A surface Ti atom (bonded to 8 Si, and to Cl of the adsorbate; 0.1 Å above the adsorbate-free surface's top heavy atom; one of 2 alike) beside intact adsorbed MoOCl4 on clean C54-TiSi₂(001) (coverage 0.64 × 10¹⁴ cm⁻²) was studied in r2SCAN on r2SCAN+rVV10 geometries (remark: the thin slab distorts; the surface is metastable, as it has a lower form; partly dissociated, with a bond stretched by over 18%; at best metastable, as a reacted form is lower), where its net Bader charge of the titanium atom in the ground state equals 1.32 e and its ground-state spin moment on the titanium atom equals 0.01 μ_B.

Within DFT (r2SCAN), vacancy-mediated Ti diffusion in tetragonal Ru₂Al₃ (I4/mmm) (on the Ru sublattice, in a pair with one Ru vacancy) (remark: a structure wasn't relaxed in its final electronic state) is found to have a Bader atomic charge of titanium in the transition-state configuration of 1.14 e, a μ(Ti) at the transition state of 0 μ_B, a defect relaxation volume in the saddle-point configuration of 10.2 Å^3, a d_min(Ti-Al) at the TS of 2.65 Å and a d_min(Ti-Ru) at the TS of 2.83 Å.

A Ti atom (bonded to 4 Cl, and to 2 O of the surface) of intact adsorbed TiCl4 on AlN(101̄0) with one OH on each surface Al atom and one H on each surface N atom (coverage 1.08 × 10¹⁴ cm⁻²) was studied in r2SCAN on r2SCAN+rVV10 geometries (remark: the surface is metastable, as it has a lower form; less sure, as electrons probably drifted into a level that the hole pulls down), where its Ti Bader charge (core-hole state, incl. hole charge) equals 1.88 e and its extra electrons in the adsorbate's Bader volumes with the core hole relative to the ground state (overestimate of charge transfer) equals 0.30.

Within DFT (r2SCAN), a Ca(Ga)-Ti(Ga) pair in beta-gallium oxide (C2/m) (charge 0, on the Ga site with 6 O at 1.94 to 2.07 Å, atom: Ti with 6 O at 1.81 to 2.11 Å, part of the defect) is found to have a net Bader charge on Ti in the ground state of 2.33 e.

Within r2SCAN on r2SCAN+rVV10 geometries, a surface Ti atom (bonded to 3 N, and to 2 O of the adsorbate; 0.9 Å above the adsorbate-free surface's top heavy atom) beside intact adsorbed RuO4 on fully NH-covered TiN(111), with NH on the N sites that continue the bulk lattice (coverage 1.08 × 10¹⁴ cm⁻²) (remark: an idealized termination; a bond of the surface opens) is found to have a net Bader charge of the titanium atom in the ground state of 2.14 e and a Ti Bader charge (core-hole state, incl. hole charge) of 1.82 e.

A surface Ti atom (bonded to 10 Ti, and to Si of the adsorbate; 0.3 Å below the adsorbate-free surface's top heavy atom) beside the adsorbed product of the step SiH4 → SiH3* + H* on Ti(0001) (clean surface) (coverage 0.84 × 10¹⁴ cm⁻²) was studied in r2SCAN on r2SCAN+rVV10 geometries (remark: the product may have lower forms), where its net Bader charge of the titanium atom in the ground state equals 0.08 e and its Ti Bader charge (core-hole state, incl. hole charge) equals -0.59 e.

Ti interstitial migration in tetragonal iridium oxide (P4₂/mnm) was studied in DFT (r2SCAN) (remark: a structure wasn't relaxed in its final electronic state), where its Bader atomic charge of titanium in the transition-state configuration equals 1.93 e, its μ(Ti) at the transition state equals 0 μ_B, its defect relaxation volume in the saddle-point configuration equals 13.7 Å^3 and its d_min(Ti-O) at the TS equals 1.93 Å.

The point defect Tiᵢ in hexagonal palladium silicide (P6̄2m) was studied in DFT (r2SCAN), where its QTAIM atomic charge q(Ti) equals 1.40 e, its Ti site moment, m(Ti) equals 0 μ_B, its V_rel equals 18.0 Å^3, its shortest titanium-palladium distance equals 2.46 Å and its shortest titanium-silicon distance equals 2.58 Å.

Within r2SCAN on r2SCAN+rVV10 geometries, a Ti atom (in I2Ti; bonded to 2 I, and to 3 Si and 3 Ni of the surface) of reacted TiI4 (split into I2Ti (on Ni and Si), I (on Si) and I (on Ni)) on clean (010) face of orthorhombic NiSi (Pnma, shortest axis b) (coverage 0.89 × 10¹⁴ cm⁻²) (remark: the thin slab distorts; the surface is metastable, as it has a lower form; other products may be lower) is found to have a net Bader charge of the titanium atom in the ground state of 1.36 e, a Ti Bader charge (core-hole state, incl. hole charge) of 0.96 e and an extra electrons in the adsorbate's Bader volumes with the core hole relative to the ground state (overestimate of charge transfer) of 1.31.

A Ti atom (bonded to 2 O at 1.97 to 2.21 Å, 3 N at 1.99 to 2.10 Å and 1 F at 2.22 Å; bonded to the added F; in the electrode's outer plane that the polarization points towards) at interstitial F (1.1 Å outside the electrode's outer plane that the polarization points towards) in a stack of orthorhombic Hf₀.₅Zr₀.₅O₂ slab between the (111) surfaces of two TiN electrodes was studied in DFT (r2SCAN) (remark: one small model of the interface; the stack's own moments are left out), where its ground-state net Bader charge on the titanium atom equals 1.78 e.

A surface Ti atom (bonded to H and 5 O; 1.0 Å below the adsorbate-free surface's top heavy atom) beside the adsorbed product of the step H2 → H* + H* (H2 dissociates at a bond to H) on bare rutile TiO2(110) (coverage 0.87 per nm²) was studied in r2SCAN on r2SCAN+rVV10 geometries (remark: the product may have lower forms; less sure, as electrons probably drifted into a level that the hole pulls down), where its Ti Bader charge (core-hole state, incl. hole charge) equals 1.97 e.

A Ti atom (in C6H18N3Ti; bonded to 3 N, and to Ge of the surface) of the adsorbed product of the step Ti(NMe2)4 → Ti(NMe2)3* + NMe2* on unpassivated germanium (100) in the p(2×2) tilted-dimer structure (coverage 0.78 × 10¹⁴ cm⁻²) was studied in r2SCAN on r2SCAN+rVV10 geometries (remark: the product may have lower forms; less sure, as electrons probably drifted into a level that the hole pulls down), where its Ti Bader charge (core-hole state, incl. hole charge) equals 1.46 e and its extra electrons in the adsorbate's Bader volumes with the core hole relative to the ground state (overestimate of charge transfer) equals 0.70.

A Ti atom (bonded to 5 N at 1.99 to 2.16 Å; 2.2 Å from the defect's centre; in the electrode's outer plane) at C on O's site (in the electrode's outer plane) in a stack of TiN(001)/a-Ta₂O₅/TiN(001) stack with 5.2 extra O atoms per nm² was studied in DFT (r2SCAN) (remark: one small model of the interface; includes a wider rearrangement of the stack; atoms move off their sites), where its ground-state net Bader charge on the titanium atom equals 1.94 e.

Within DFT (r2SCAN), a single interstitial Ti atom in a-HfSiO₄ (charge state +3, averaged over the lowest-energy site in each cell) (remark: a learned potential made the glass) is found to have an electrons lost by Ti according to Bader charge analysis of 2.03 e and a N↑ − N↓ of 1 μ_B.

Within DFT (r2SCAN), Ti on Zr's site in amorphous ZrB2 (mean over sites) (remark: a learned potential made the glass) is found to have an electrons lost by Ti according to Bader charge analysis of 1.37 e, a V_Bader(Ti) of 10.5 Å^3, a magnetic moment of the titanium atom, m(Ti) of 0 μ_B and a NN distance around Ti of 2.30 Å.

Within DFT (r2SCAN), Ti interstitial migration in orthorhombic dimolybdenum carbide (Pbcn) (setting with a shortest and b longest) is found to have a Bader atomic charge of titanium in the transition-state configuration of 1.10 e, a μ(Ti) at the transition state of 0 μ_B, a defect relaxation volume in the saddle-point configuration of 16.1 Å^3, a d_min(Ti-C) at the TS of 2.27 Å and a d_min(Ti-Mo) at the TS of 2.31 Å.